Within HSE06 on r2SCAN geometries, an O atom (bonded to 2 In and 1 Ga; 2.75 Å from the defect) at interstitial H (charge -1; as H on metal; nearest metals Zn at 1.6 Å, In at 2.0 Å, Ga at 2.9 Å, Ga at 3.1 Å and In at 3.3 Å) in underdense amorphous InGaZnO4 of density 5.24 g/cm³ (remark: such values missed their lab check; a learned potential made the glass; usually not the lowest form at this charge) is found to have an electric quadrupole coupling constant C_Q of the O-17 nucleus of 5.02 MHz.